We ran r2SCAN on Ru substituting for Ni (site 1 of 3) in Pt5Ni3Si8 (Pm) (1 in 6) and found that its ΔE_sub is -0.6 eV.